Simulation summary

We ran r2SCAN+rVV10 on bis(ethylcyclopentadienyl)ruthenium adsorbed on a full inhibitor layer of butyltrihydroxysilane (bound by Si(nBu)(OH)3 + NH2* → SiC4H11O3* + NH3; 3.4 per nm²) on non-crystalline Si3N4 with 4.3 surface NH2 and 4.3 surface NH per square nanometer (1.16 nm² cell) (remark: one patch of a glass that a learned potential made; the slab has a lower form) and found that its closest approach of the molecule's Ru to any inhibitor H atom is 2.86 Å, its Δz of the precursor's Ru from the undisturbed layer's top heavy atom, positive above it is -0.1 Å and its Q_Bader(adsorbate) is 0.05 e. When bis(ethylcyclopentadienyl)ruthenium adsorbed on a full inhibitor layer of butylphosphonic acid (bound by BuPO3H2 + OH* → PC4H10O3* + H2O; 5.4 per nm²) on non-crystalline Al2O3 with 7.2 surface OH groups per square nanometer (1.11 nm² cell) is calculated with r2SCAN+rVV10 (remark: one patch of a glass that a learned potential made; the reference layer relaxed to a lower form; the slab has a lower form), the closest approach of the molecule's Ru to any inhibitor H atom is 3.03 Å, the Δz of the precursor's Ru from the undisturbed layer's top heavy atom, positive above it is 0.6 Å and the Q_Bader(adsorbate) is 0.02 e. When bis(cyclopentadienyl)ruthenium adsorbed on a full inhibitor layer of butylphosphonic acid (bound by BuPO3H2 → PC4H10O3* + ½ H2; 5.4 per nm²) on clean Cu(111) surface (1.48 nm² cell) is calculated with r2SCAN+rVV10, the closest approach of the molecule's Ru to any inhibitor H atom is 3.09 Å, the Δz of the precursor's Ru from the undisturbed layer's top heavy atom, positive above it is 3.4 Å and the Q_Bader(adsorbate) is 0.01 e. We ran r2SCAN+rVV10 on (2,4-dimethylpentadienyl)(ethylcyclopentadienyl)ruthenium adsorbed on a full inhibitor layer of (dimethylamino)trimethylsilane (bound by SiMe3(NMe2) → SiC5H14N* + ½ H2; 1.9 per nm²) on clean Ru(0001) surface (1.57 nm² cell) and found that its closest approach of the molecule's Ru to any inhibitor H atom is 3.11 Å, its Δz of the precursor's Ru from the undisturbed layer's top heavy atom, positive above it is 2.6 Å and its Q_Bader(adsorbate) is 0.01 e. We ran r2SCAN+rVV10 on (2,4-dimethylpentadienyl)(ethylcyclopentadienyl)ruthenium adsorbed on a full inhibitor layer of pyridine (bound by pyridine → C5H4N* + ½ H2; 4.5 per nm²), less one molecule per cell, on clean TiN(100) (1.78 nm² cell) (remark: its electronic state is in doubt) and found that its closest approach of the molecule's Ru to any inhibitor H atom is 3.00 Å, its Δz of the precursor's Ru from the undisturbed layer's top heavy atom, positive above it is 3.2 Å and its Q_Bader(adsorbate) is 0.01 e. When bis(ethylcyclopentadienyl)ruthenium adsorbed on a full inhibitor layer of pyridine (bound by pyridine → C5H4N* + ½ H2; 4.6 per nm²), less one molecule per cell, on clean Mo(110) surface (1.54 nm² cell) is calculated with r2SCAN+rVV10, the closest approach of the molecule's Ru to any inhibitor H atom is 3.08 Å, the Δz of the precursor's Ru from the undisturbed layer's top heavy atom, positive above it is 3.2 Å and the Q_Bader(adsorbate) is 0.00 e.